Simulation summary

tetragonal AlNi2V (P4/mmm) by MS-PBEl → DOS within ~0.2 eV of E_F 0.901 states/eV per atom, average band velocity magnitude at E_F 3.219 10⁵ m/s
Ag2MgSiO4 (I-4), at 4 GPa by r2SCAN (remark: doubtful) → hole eff. mass (directional harmonic avg.) 2.423 mₑ